Mn2IrGa (space group P4/mmm, tetragonal), Ge substitutional on Ga, 1 out of 8
functional: PBEsol
remark: not the ground state
total magnetization of the cell: 41.26 μB
highest spin moment of any atom: 2.473 μB

Ca3Mn2O7 (space group Cmc21), Al substituting for Mn, 12.5% Al
functional: r2SCAN
remark: not the ground state
total magnetization of the cell: 20 μB
highest spin moment of any atom: 2.579 μB

CuGaW2O8 (space group C2/c, monoclinic), neutral vacant Cu site, 48 atoms per supercell
functional: SOGGA
total magnetization of the cell: 1 μB
highest spin moment of any atom: 0.279 μB

Ba2Ag2Se3 (space group P-1, triclinic), Pb substitutional on Ag (site 2 of 2), 1 out of 8
functional: PBEsol
total magnetization of the cell: 0.999 μB
highest spin moment of any atom: 0.180 μB

ScPbIO6 (space group P312, trigonal), neutral H at an interstitial site, 27 atoms per supercell
functional: PBEsol
total magnetization of the cell: 1 μB
highest spin moment of any atom: 0.151 μB

RbK2LaBr6 (space group R3, rhombohedral), neutral K self-interstitial, 40 atoms per supercell
functional: PBEsol
remark: doubtful: the moment doesn't fit the electron count, so bands are partly filled on this k-mesh
total magnetization of the cell: 0.750 μB
highest spin moment of any atom: 0.202 μB

NbIrCo2 (space group P4/mmm, tetragonal), Fe substitutional on Co, 1 out of 16
functional: PBEsol
remark: doubtful
total magnetization of the cell: 0.854 μB

K2RuF2Cl4 (space group C2/m, monoclinic), neutral H at an interstitial site, 36 atoms per supercell
functional: r²SCAN+rVV10
total magnetization of the cell: 9 μB
highest spin moment of any atom: 1.340 μB